Compound; Symmetry; Method; Remark; Enthalpy of formation [eV per atom]
orthorhombic Ge2Sn5C; No. 38; DFT-r2SCAN; -; 0.4
triclinic ordered Ba2SnSe0.5S3.5; No. 1; DFT-HSE06; -; -1.6
CaBi2O6; P-31m; DFT-PBEsol; -; -1.4
monoclinic Si5GeP6; No. 8; HSE06+D3(BJ); -; -0.1
rhombohedral Ba3Sb2S4Te2; No. 166; rVV10; -; -1.3
tetragonal yttrium ruthenium phosphide YRu2P2; No. 139; DFT (LDA); doubtful: it includes the strain energy of another functional's geometry; -1.1
cubic Hf-Au-Al compound HfAuAl; No. 216; optPBE-vdW; -; -0.5
rhombohedral ordered Ba0.5Ca0.5; No. 166; DFT-PBEsol; -; 0.0
orthorhombic ordered BaSe0.8Te0.2; No. 71; SCAN+rVV10; doubtful: it includes the strain energy of another functional's geometry; -2.3
tetragonal Sr-Sc-Ag compound SrScAg5; No. 119; DFT-r2SCAN; -; -0.2
trigonal calcium magnesium sulfide Ca2MgS3; No. 164; DFT (LDA); doubtful: it includes the strain energy of another functional's geometry; -2.1
ScIr2AgB2; Cmmm; MS0; doubtful: it includes the strain energy of another functional's geometry; -0.2